Computed values

crystal & space group & functional & result \\
\hline
KNiSe$_2$O$_8$ & No. 2 & r2SCAN+U & effective mass of conduction electrons along a direction inclined 7° to the reciprocal lattice vector a* 14 m0; effective mass of electrons at an angle of 8° to the crystallographic b axis 35 m0 \\
Nb$_{13}$NaO$_{33}$ & No. 12 & r²SCAN & electron m* (∥ b) 0.46 m0; electron effective mass along the c axis 1.1 m0 \\
WMnBaO$_6$ & No. 149 & r2SCAN+U & electron eff. mass (ab plane) 2.1 m0; electron effective mass along the c axis 15 m0 \\
KPb2LaBr8 & P2/m & r2SCAN+rVV10 & electron m* (∥ b) 0.36 m0; effective electron mass at 10° to the c direction 1.4 m0; effective mass of conduction electrons along a direction inclined 10° to the reciprocal lattice vector a* 5.6 m0 \\
C$_{26}$H$_{29}$HgNO$_3$ & No. 1 & r2SCAN+rVV10 & electron effective mass at 6° from the a axis 1.1 m0; effective mass of electrons at an angle of 9° to [01−1] 2.5 m0; effective mass of electrons at an angle of 9° to [011] 6.5 m0 \\
C$_{16}$H$_{11}$ClOSe & No. 2 & r2SCAN+rVV10 & electron effective mass at 2° from the a axis 2.4 m0; electron effective mass at 3° from the normal to the ac plane 36 m0 \\
MnCaKCl$_5$ & No. 15 & r2SCAN+U+rVV10 & effective mass of conduction electrons along a direction inclined 16° to the reciprocal lattice vector a* 1.3 m0; electron m* (∥ b) 1.3 m0; effective electron mass at 16° to the c direction 1.4 m0 \\
K2Ni2HfSe4 & P-1 & r²SCAN & conduction-band effective mass along a 0.23 m0; effective electron mass at 9° to the c direction 0.77 m0; electron effective mass at 9° from the normal to the ac plane 4.5 m0 \\
Ca$_2$V$_2$O$_7$ (calcium pyrovanadate) & No. 12 & r²SCAN & electron effective mass at 17° from the a axis 1.8 m0; electron effective mass m$_e$* at 17° from the (001) normal 2.9 m0; electron m* (∥ b) 34 m0 \\
NpBa$_2$Cs$_3$S$_6$ & No. 12 & r2SCAN+rVV10 & conduction-band effective mass along a 2.5 m0; electron m* (∥ b) 36 m0; conduction-band effective mass normal to the (001) plane 47 m0 \\
VTi$_2$Sr$_3$O$_8$ & No. 164 & r2SCAN+U & electron eff. mass (ab plane) 0.57 m0; electron effective mass along the c axis 1.0 m0 \\
Sn$_9$TiO$_{20}$ & No. 12 & r²SCAN & electron effective mass along [101] 0.24 m0; electron m* (∥ b) 0.28 m0; effective electron mass at 25° to the c direction 0.30 m0 \\
Ga$_2$GeTe & No. 122 & r2SCAN+rVV10 & electron eff. mass (ab plane) 0.055 m0; electron effective mass along the c axis 0.063 m0 \\
C$_2$H$_8$Co$_2$O$_8$P$_2$ & No. 14 & r2SCAN+rVV10 & conduction-band effective mass along a 16 m0 \\
Be$_4$P$_6$S$_{18}$ & No. 12 & r2SCAN+rVV10 & conduction-band effective mass along a 0.79 m0; electron m* (∥ b) 1.2 m0; conduction-band effective mass normal to the (001) plane 16 m0 \\
ScVO4 & Cmcm & r²SCAN & conduction-band effective mass along a 0.80 m0; electron m* (∥ b) 1.3 m0; electron effective mass along the c axis 2.4 m0 \\
FeBr$_2$Cl & No. 44 & r2SCAN+U+rVV10 & conduction-band effective mass along a 9.5 m0; electron effective mass along the c axis 12 m0 \\
C$_{20}$H$_{14}$Br$_2$ & No. 14 & r2SCAN+rVV10 & conduction-band effective mass along a 2.8 m0; electron m* (∥ b) 18 m0 \\
Hg$_2$SeO$_2$F$_2$ & No. 13 & r2SCAN+rVV10 & m$_e$* (⊥ bc) 0.68 m0; electron effective mass along the c axis 3.3 m0; electron m* (∥ b) 9.5 m0 \\
Ba2ZnN2 & I4/mmm & r²SCAN & electron eff. mass (ab plane) 1.2 m0; electron effective mass along the c axis 0.38 m0 \\
NH$_4$Ge$_3$O$_8$B & No. 2 & r²SCAN & effective mass of conduction electrons along a direction inclined 22° to the reciprocal lattice vector a* 0.47 m0; effective mass of electrons at an angle of 7° to [011] 0.52 m0; effective mass of electrons at an angle of 11° to [11−1] 0.54 m0 \\
Rb$_2$BrF$_7$ & No. 15 & r²SCAN & electron m* (∥ b) 3.5 m0; effective electron mass at 2° to the c direction 19 m0 \\
K3MnBr5 & I4/mcm & r2SCAN+U+rVV10 & electron eff. mass (ab plane) 2.1 m0; electron effective mass along the c axis 1.9 m0 \\
SnBa$_4$P$_4$ & No. 137 & r2SCAN+rVV10 & electron eff. mass (ab plane) 0.59 m0; electron effective mass along the c axis 2.3 m0 \\
ScBeCsSe$_3$ & No. 63 & r2SCAN+rVV10 & conduction-band effective mass along a 0.45 m0; electron effective mass along the c axis 0.82 m0; electron m* (∥ b) 11 m0 \\
Ca$_2$TeO$_5$ & No. 15 & r²SCAN & effective mass of electrons at an angle of 20° to [10−1] 0.50 m0; electron m* (∥ b) 0.58 m0; effective mass of electrons at an angle of 2° to [101] 0.68 m0 \\
MoW$_2$Se$_4$S$_2$ & No. 156 & r2SCAN+rVV10 & electron eff. mass (ab plane) 0.29 m0 \\
DyGdS$_2$Br$_2$ & No. 25 & r2SCAN+rVV10 & electron m* (∥ b) 3.9 m0; conduction-band effective mass along a 6.7 m0; electron effective mass along the c axis 24 m0 \\
Bi$_2$Pb$_2$S$_5$ & No. 164 & r2SCAN+rVV10 & electron eff. mass (ab plane) 0.19 m0 \\
C$_{14}$H$_{13}$ClO$_4$ & No. 2 & r2SCAN+rVV10 & effective mass of electrons at an angle of 14° to the crystallographic b axis 11 m0; effective mass of electrons at an angle of 8° to [10−1] 43 m0 \\
La4CrOS6 & Cm & r²SCAN & electron effective mass m$_e$* at 7° from the (001) normal 2.2 m0; electron effective mass at 7° from the a axis 3.4 m0; electron m* (∥ b) 9.4 m0 \\
Mo$_2$Fe$_2$MgO$_8$Cl$_2$ & No. 12 & r2SCAN+U & electron m* (∥ b) 1.6 m0; conduction-band effective mass along a 2.6 m0; electron effective mass along the c axis 35 m0 \\